Computed values

When LaYInAl [F-43m, no. 216] is calculated with HSE06, the bulk modulus B_0 is 58 GPa.

When In4SiGe3O14 [R-3m, no. 166] is calculated with MACE-MPA-0 (machine-learned potential), the bulk modulus B_0 is 195 GPa.

When ordered HgS0.5Se0.5 [Pmn2_1, no. 31] is calculated with PET-OMat-S (machine-learned potential), the bulk modulus B_0 is 44 GPa.

We ran HSE06 on BaCaOTe [P63mc] and found that its bulk modulus B_0 is 38 GPa.

When Sr3AsSb [Pmmn] is calculated with PBEsol, the bulk modulus B_0 is 35 GPa.

We ran PBEsol on CaGa3Ge [Cm] and found that its bulk modulus B_0 is 56 GPa.

We ran PET-OMat-S (machine-learned potential) on SrAgZnGa [R3m] and found that its bulk modulus B_0 is 40 GPa.

We ran PBEsol on Zr2Ni2Ga [Cmmm, no. 65] and found that its bulk modulus B_0 is 130 GPa.

We ran PET-MAD-S 1.6 (machine-learned potential) on CuAg2Pd [I4/mmm] and found that its bulk modulus B_0 is 117 GPa.

When BAl3P3As [P3m1] is calculated with PBEsol, the bulk modulus B_0 is 90 GPa.

We ran HSE06 on BaCaCd2Ag2 [P-3m1, no. 164] and found that its bulk modulus B_0 is 32 GPa.

We ran MACE-MPA-0 (machine-learned potential) on SrCoO2 [P3_121, no. 152] and found that its bulk modulus B_0 is 86 GPa.

When Mg4CuAg2 [R-3m, no. 166] is calculated with PBEsol, the bulk modulus B_0 is 59 GPa.

We ran PBEsol on Zn3WN4 [I-42m, no. 121] and found that its bulk modulus B_0 is 164 GPa.

When Y2Mn2Ga [Cmmm, no. 65] is calculated with PBEsol, the bulk modulus B_0 is 91 GPa.

We ran PBEsol on VCr3 [Immm] and found that its bulk modulus B_0 is 261 GPa.

We ran PBEsol on Nb3Cr [Immm, no. 71] and found that its bulk modulus B_0 is 196 GPa.

When BaAs [P-6m2] is calculated with PET-OMAD-S (machine-learned potential), the bulk modulus B_0 is 32 GPa.

We ran PET-OMat-S (machine-learned potential) on Ni2CuAl3 [Cmmm, no. 65] and found that its bulk modulus B_0 is 144 GPa.

We ran MACE-MPA-0+D3(BJ) (machine-learned potential) on SbAlSe3 [R3m] and found that its bulk modulus B_0 is 31 GPa.

When MgGa2 [R-3m, no. 166] is calculated with SevenNet-0 (machine-learned potential), the bulk modulus B_0 is 45 GPa.

When ZrNbW4 [F-43m, no. 216] is calculated with PBEsol, the bulk modulus B_0 is 244 GPa.

We ran PBEsol on rock-salt tin monoarsenide (pressure: 3 GPa) and found that its bulk modulus B_0 is 88 GPa.

We ran PBEsol on CuGaGe [F-43m, no. 216] and found that its bulk modulus B_0 is 93 GPa.

We ran PET-OMat-S (machine-learned potential) on ZnNbCu4 [F-43m, no. 216] and found that its bulk modulus B_0 is 138 GPa.

We ran SG4 on RbAgSe [P4/nmm, no. 129] and found that its bulk modulus B_0 is 25 GPa.

We ran PET-OMat-S (machine-learned potential) on ordered Sn0.6Ge0.4 [Imm2, no. 44] and found that its bulk modulus B_0 is 41 GPa.

When Mo2RhCu [Pmmm, no. 47] is calculated with r2SCAN, the bulk modulus B_0 is 254 GPa.

We ran HSE06 on NbAu [P4/mmm, no. 123] and found that its bulk modulus B_0 is 195 GPa.

We ran PET-OMat-S (machine-learned potential) on V3Mo3Ni2 [R32] and found that its bulk modulus B_0 is 217 GPa.

When BaCaGe4O10 [P1, no. 1] is calculated with PBEsol, the bulk modulus B_0 is 115 GPa.

When ordered MgSe0.5Te0.5 [R-3m, no. 166] is calculated with PBEsol, the bulk modulus B_0 is 57 GPa.